Simulation summary

Task: estimate the PET-OMat-S (machine-learned potential) result for Ag1 Cd1 La1 P2 (P3m1).
Answer: enthalpy of formation -0.7 eV per atom

Q: What does r²SCAN give for Cd3 Y1 (Fm-3m) (remark: doubtful: it includes the strain energy of another functional's geometry)?
A: The enthalpy of formation is -0.3 eV per atom.

Task: estimate the RPA@r²SCAN result for layered hexagonal MgMoN₂.
Answer: enthalpy of formation -1.0 eV per atom

Q: What does GGA-PBEsol give for Ag4 As1 Bi2 P1 Sr4 (P3m1) (1 + 1 superlattice)?
A: The enthalpy of formation is -0.7 eV per atom.